Within r2SCAN, Pd substituting for Fe (next to 8 Fe) in Fe3Si (Fm-3m) (4.17% Pd) is found to have a density of states within about 0.4 eV of the Fermi level of 0.712 states/eV per atom, a spin polarisation near the Fermi level of -49.65 %, a net spin moment of the cell of 52.23 μB and a largest spin moment on one atom of 2.707 μB. A Li_Al center in θ-Al2Cu (25% Li) was studied in LAK, where its density of states within about 0.4 eV of the Fermi level equals 0.272 states/eV per atom. Within HSE06, a neutral Mg vacancy in MgHfCuZn (F-43m) (32-atom cell) is found to have a density of states within about 0.4 eV of the Fermi level of 0.315 states/eV per atom. A C_N center (site 1 of 2) in HfNb4MoN6 (R3) (1 in 24) was studied in PBEsol, where its density of states within about 0.4 eV of the Fermi level equals 0.239 states/eV per atom. Within WC, a Li_Ga center (5-fold site) in LaZnGa3 (I4mm) (1 in 15) is found to have a density of states within about 0.4 eV of the Fermi level of 0.302 states/eV per atom. Within PBEsol, a neutral V_Ru center (site 3 of 4) in TaNbRu4Co2 (Pmm2) (32-atom cell) is found to have a density of states within about 0.4 eV of the Fermi level of 1.123 states/eV per atom. Within HSE06, a neutral V_Sn center (10-fold site) in BaSn4Sb2 (R-3m) (28-atom cell) (remark: doubtful) is found to have a density of states within about 0.4 eV of the Fermi level of 0.392 states/eV per atom. Within MS-PBEl, an In_Ge center in Sr2Pt3Al4Ge (P-4m2) (1 in 4) is found to have a density of states within about 0.4 eV of the Fermi level of 0.475 states/eV per atom. A neutral V_Ti center in TaTi4C5 (I4/m) (30-atom cell) was studied in r2SCAN+rVV10, where its density of states within about 0.4 eV of the Fermi level equals 0.254 states/eV per atom. Hf4VC5 (R-3m) was studied in rev-vdW-DF2, where its density of states within about 0.4 eV of the Fermi level equals 0.265 states/eV per atom. Sr2Pd6Ga (C2/m) was studied in HISS, where its density of states within about 0.4 eV of the Fermi level equals 0.233 states/eV per atom. A neutral H_i center in Hf6CN2 (P-31m) (27-atom cell) was studied in r2SCAN+SOC, where its density of states within about 0.4 eV of the Fermi level equals 0.592 states/eV per atom. WFe3Si2 (P4/mmm) was studied in LDA, where its density of states within about 0.4 eV of the Fermi level equals 0.614 states/eV per atom. Within PBEsol, a Mo_Ti center (site 1 of 3) in HfTi3C2N2 (P4mm) (1 in 12) is found to have a density of states within about 0.4 eV of the Fermi level of 0.318 states/eV per atom. Within r2SCAN+SOC, Ta3W3Mo (R3m) is found to have a density of states within about 0.4 eV of the Fermi level of 0.610 states/eV per atom. Within HSE06, a Cl_O center in Sc2AsO (R-3m) (25% Cl) is found to have a density of states within about 0.4 eV of the Fermi level of 0.310 states/eV per atom.